Simulation summary

Within r²SCAN, Au2Co3Ru4 [No. 42] (remark: not the ground state) is found to have a density of electronic states g(E) within roughly 0.4 eV on either side of the Fermi level of 0.943 states/eV per atom, a spin polarization near EF of -7.88 % and a highest spin magnetic moment among all atomic sites of 2.057 Bohr magnetons.
Cu8GeSi [No. 83] was studied in WC, where its density of electronic states g(E) within roughly 0.4 eV on either side of the Fermi level equals 0.255 states/eV per atom.
C2SiTi3 [No. 194] was studied in r²SCAN+D3(BJ)-ATM, where its density of electronic states g(E) within roughly 0.4 eV on either side of the Fermi level equals 0.295 states/eV per atom.
Ge replacing Al in Al2CaPt7Sr2 [No. 12] (1 in every 6 substituted) was studied in r²SCAN, where its density of electronic states g(E) within roughly 0.4 eV on either side of the Fermi level equals 0.363 states/eV per atom.
Within r²SCAN+D3(BJ), Hf5N6Y [No. 12] is found to have a density of electronic states g(E) within roughly 0.4 eV on either side of the Fermi level of 0.295 states/eV per atom.
Hf replacing Mo in MoTa7 [No. 123] (1 in every 4 substituted) was studied in HSE06, where its density of electronic states g(E) within roughly 0.4 eV on either side of the Fermi level equals 0.986 states/eV per atom.
Within HISS, the neutral Cu vacancy (next to 2 Al and 10 Cu) in AlCu7 [No. 225] (32-atom supercell) is found to have a density of electronic states g(E) within roughly 0.4 eV on either side of the Fermi level of 0.217 states/eV per atom.
AlTa [No. 194] was studied in r²SCAN+SOC, where its density of electronic states g(E) within roughly 0.4 eV on either side of the Fermi level equals 0.440 states/eV per atom.
Within rMS-RPBEl, AgB2Ba2O6 [No. 12] is found to have a density of electronic states g(E) within roughly 0.4 eV on either side of the Fermi level of 0.112 states/eV per atom.
Within WC, a neutral Al vacancy (site 2 of 2) in dhcp aluminum (36-atom supercell) (remark: doubtful) is found to have a density of electronic states g(E) within roughly 0.4 eV on either side of the Fermi level of 0.376 states/eV per atom.
Within HSEsol, a neutral vanadium-on-Mo antisite defect (next to 1 V and 7 W) in Mo6VW5 [No. 71] (24-atom supercell) is found to have a density of electronic states g(E) within roughly 0.4 eV on either side of the Fermi level of 0.367 states/eV per atom.
Ir replacing Pt in BaMgPt2Zn [No. 119] (1 in every 10 substituted) was studied in HSE06, where its density of electronic states g(E) within roughly 0.4 eV on either side of the Fermi level equals 0.288 states/eV per atom.
Within r²SCAN, GeNi2Si5Zr6 [No. 1] (middle impurity pair) is found to have a density of electronic states g(E) within roughly 0.4 eV on either side of the Fermi level of 0.459 states/eV per atom.
Within PBEsol, Ag replacing In (12-fold site) in Au2In2Sn3 [No. 107] (1 in every 10 substituted) is found to have a density of electronic states g(E) within roughly 0.4 eV on either side of the Fermi level of 0.394 states/eV per atom.
Sc replacing Ta in D022 Pd3Ta [No. 139] (with 20% scandium) was studied in HSE06, where its density of electronic states g(E) within roughly 0.4 eV on either side of the Fermi level equals 0.281 states/eV per atom.
Within rVV10, AuBi2F12 [P-1] is found to have a density of electronic states g(E) within roughly 0.4 eV on either side of the Fermi level of 0.224 states/eV per atom, a Hill-averaged shear modulus GH of 12.92 GPa, a Young's modulus (Voigt–Reuss–Hill average) of 34.38 GPa and a Hill-averaged Poisson ratio of 0.330.
Within PBEsol, FePdSb4 [No. 14] is found to have a density of electronic states g(E) within roughly 0.4 eV on either side of the Fermi level of 0.662 states/eV per atom.
Within r²SCAN, Ge15C [P1] is found to have a density of electronic states g(E) within roughly 0.4 eV on either side of the Fermi level of 0.059 states/eV per atom.
Pd replacing Al in AlC2Zr3 MAX phase [No. 194] (1 in every 6 substituted) was studied in r²SCAN+rVV10, where its density of electronic states g(E) within roughly 0.4 eV on either side of the Fermi level equals 0.311 states/eV per atom.
A neutral Sr interstitial in Pd4Sb4Sr3 [No. 71] (33-atom supercell) was studied in HISS, where its density of electronic states g(E) within roughly 0.4 eV on either side of the Fermi level equals 0.337 states/eV per atom.
Within r²SCAN+rVV10, B2 MnPd [Pm-3m] is found to have a density of electronic states g(E) within roughly 0.4 eV on either side of the Fermi level of 0.474 states/eV per atom and a highest spin magnetic moment among all atomic sites of 4.260 Bohr magnetons. When MnPd (CuAuI type, P4/mmm) is measured, the ordered moment is 4.4 μB (for Mn, 298 K, neutron diffraction).
MoN4Ti3 [No. 12] was studied in PBEsol, where its density of electronic states g(E) within roughly 0.4 eV on either side of the Fermi level equals 0.479 states/eV per atom.
Within mBEEF, Al replacing In in In2PtY6 [No. 189] (1 in every 6 substituted) is found to have a density of electronic states g(E) within roughly 0.4 eV on either side of the Fermi level of 1.271 states/eV per atom.
Within PBEsol, Cu substituting for Pt in HfRuPtSi2 [I-4m2] (1 in 5) is found to have a density of electronic states g(E) within roughly 0.4 eV on either side of the Fermi level of 0.404 states/eV per atom.